DFT (r2SCAN) run on wurtzite GaN in P63mc, Cl on N's site, charge +2 finished: distance between Cl and its 3 nearest Ga neighbours = 2.36 Å, spring constant along the Cl–Ga axis for each of the 3 nearest Ga atoms = 3.5 eV/Å², separation between chlorine and its 4th closest neighboring gallium atom = 2.42 Å, spring constant along the line from chlorine to the 4th closest gallium atom = 2.5 eV/Å²
rev-vdW-DF2 run on CF on unpassivated NiAl(110), not dissociated, surface concentration 1.08E14 cm-2 (remark: at best metastable, as a reacted form is lower in r2SCAN+rVV10) finished: shortest bond length between an C atom of the adsorbate and an Ni atom of the surface = 1.92 Å
transition-state theory on HSE06-D3(BJ)//r2SCAN+rVV10 with a ωB97M-V cluster correction run on Si(001)-(2×1) with all other surface sites capped by H, reaction Si3H8(g) → SiH(SiH3)2* + H* (dissociative adsorption) at the two atoms of one dimer (bare Si and bare Si), lateral cell area of 2.36 nm² (remark: r2SCAN+rVV10 missed its lab check on barriers) finished: common logarithm of the barrier-crossing frequency per free site, in s⁻¹, from the gas at 1 Torr and 400 °C = 2.9, common logarithm of the barrier-crossing frequency per free site, in s⁻¹, from the gas at 1 Torr and 600 °C = 2.5, common logarithm of the barrier-crossing frequency per free site, in s⁻¹, from the gas at 1 Torr and 800 °C = 2.2, common logarithm of the barrier-crossing frequency per free site, in s⁻¹, from the gas at 1 Torr and 1000 °C = 2.1, common logarithm of the rate constant in s⁻¹ for the adsorbed reactant to cross the barrier at 400 °C = 10.2, common logarithm of the rate constant in s⁻¹ for the adsorbed reactant to cross the barrier at 600 °C = 10.8
ωB97X-D3(BJ) run on gaseous TaOF2⁺, singlet, cation of: difluorooxotantalum finished: zero-point vibrational energy = 0.207 eV
r2SCAN-D4//ωB97X-D3(BJ) run on PO⁺ formation from gas-phase PO₂ (e⁻ + PO₂ → PO⁺ + O + 2e⁻) (remark: not checked against measurements) finished: thermochemical onset at 0 K = 14.05 eV
HSE06 on r2SCAN geometries run on amorphous oxide with a metal composition of In:Ga:Zn = 5:1:6, O atom (bonded to 1 In and 3 Zn; 2.51 Å from the defect) at interstitial H (charge -1; as H on metal; nearest metals Zn at 1.7 Å, Zn at 1.7 Å, Zn at 1.8 Å, In at 2.9 Å and Zn at 3.3 Å) (remark: such values missed their lab check; a learned potential made the glass; usually not the lowest form at this charge; includes a lasting rearrangement of the glass) finished: C_Q (e²qQ/h) of ¹⁷O = 2.95 MHz
r2SCAN+rVV10 run on bare Mo(110), reaction Ru(dmbd)(CO)3 → Ru(dmbd)(CO)2* + CO* (Ru(dmbd)(CO)3 = tricarbonyl(2,3-dimethylbutadiene)ruthenium), 1.12 nm² cell (remark: not checked against measurements) finished: ΔEr for forming the adsorbed products from the non-interacting reactants, with the surface annealed = -5.72 eV
DFT (r2SCAN) run on 4H-silicon carbide in No. 186, substitutional S impurity at the Si site, polytype 4H, defect charge +2, Si position with 4-fold C coordination at 1.88-1.89 Å (remark: such values missed their lab check) finished: initial-state contribution to the C 1s XPS binding-energy shift from the pristine crystal, averaged over 4 atoms 1.8 Å from the defect centre = 2.49 eV